First-principles data

- BaTa2As2O11 (R-3m), +2.4% biaxial strain in the (11-20) plane, other dimensions held: r2SCAN average nearest-neighbour interatomic distance 1.834 Å, longest O bond length in the first coordination shell 1.905 Å